DFT results

In-Zn-O in the amorphous phase (In:Zn at. ratio 5:1), In atom (with a share of the trapped electrons; neighbours O at 2.14, 2.16, 2.17 and 2.18 Å; nearest metal In at 3.05 Å; 5.47 Å from the defect) at interstitial H (charge -1; as a hydroxyl; nearest metals In at 2.6 Å, In at 2.7 Å, In at 2.7 Å, In at 3.0 Å and In at 3.1 Å)
functional: DFT (r2SCAN)
remark: not checked against measurements; a learned potential made the glass; it may ionize in a larger cell; metals trap two of the electrons, and in HSE06 such forms are almost never as stable as charge +1; includes a lasting rearrangement of the glass; without the cell's charged background, about 0.2 eV higher per unit of positive charge; with the core hole its sign may differ
initial-state In 1s binding energy relative to the average for indium in the defect-free film: 0.24 eV
initial-state contribution to the In 1s binding energy shift, referenced to the same atom with no defect present: -0.08 eV